{"compound": "ordered Sn0.5Ge0.5AlO3", "space_group": "R3", "system": "+2.4% biaxial strain in the (0001) plane, other dimensions held", "method": "DFT (PBEsol)", "calculated lowest direct band-gap energy E_dir [eV]": 1.708}
{"compound": "Cd1 F3 H1 Mg1", "space_group": "Cmcm", "system": "+0.5% biaxial strain in the (001) plane", "method": "DFT (PBEsol)", "calculated lowest direct band-gap energy E_dir [eV]": 4.478}
{"compound": "B1 sodium bromide", "system": "+2.4% biaxial strain in the (001) plane, other dimensions held", "method": "GW (G₀W₀@LDA)", "calculated lowest direct band-gap energy E_dir [eV]": 6.357, "lab value": "unstrained NaBr (Fm-3m): band gap = 7.7 eV (single crystal)"}
{"compound": "ordered W0.25Mo0.75S1.25Se0.75", "space_group": "Cm", "method": "HSE06@PBE", "calculated lowest direct band-gap energy E_dir [eV]": 1.832}